| Crystal | Symmetry | System | Method | Remark | Hole mass (harmonic mean over directions) [m_e] |
|---|---|---|---|---|---|
| NaBaTiBiO6 | F-43m | - | DFT (PBE) | doubtful: the gap is so narrow that the bands may be inverted | 1.427 |
| PbSnTi2O6 | P4/mmm | on the lattice of PbSnZr2O6 | optB88-vdW | doubtful | 0.513 |
| Sn2ZnO3 | Cmm2, No. 35 | - | PBE+D3(BJ) | - | 0.395 |
| SnO2 | P6222 | - | mBJ | doubtful | 9.107 |